Compound & Space group & Functional & Remark & Volume per atom [Å3/atom] \\
\hline
AuIn$_2$SbSn$_2$ & R$\bar{3}$m & PET-OMAD-S (machine-learned potential) & - & 25 \\
La$_3$ScZn$_4$ & P4/mmm & PET-MAD-S 1.6 (machine-learned potential) & - & 24 \\
Co$_2$Pt$_7$ & Fmmm & MEAM (force field) & - & 14 \\
BPd$_6$Y$_2$ & R$\bar{3}$m & PET-OMat-S (machine-learned potential) & doubtful & 17 \\
Al$_3$Mo$_2$O$_{12}$W & C2/m & PBEsol & - & 10 \\
H$_3$LiOS & C2/m & rev-vdW-DF2 & - & 11 \\
AgCa$_2$NRh & P4/mmm & HSE06 & - & 19 \\
Cd$_2$InNaS$_4$ & I$\bar{4}$2m & SevenNet-l3i5 (machine-learned potential) & - & 27 \\
AlGaSSe & P$\bar{3}$m1 & r2SCAN+D3(BJ) & - & 23 \\
BaNi$_2$SbSn & P4/nmm & r2SCAN+rVV10 & - & 22 \\
GeK$_2$MgSe$_4$ & I$\bar{4}$2m & r2SCAN & - & 27 \\
CdAtCl & C2 & PBEsol & - & 39 \\
Cs2Ga2As2O & C2/m & r2SCAN & - & 27 \\
Ag$_3$Ca$_2$Mg & P$\bar{3}$m1 & PET-OMAD-S (machine-learned potential) & - & 22 \\
Ge$_3$NiY$_2$ & P6/mmm & r2SCAN & - & 20 \\
GeLa$_4$Ru$_4$Si$_2$Sn & I4mm & r2SCAN & - & 23 \\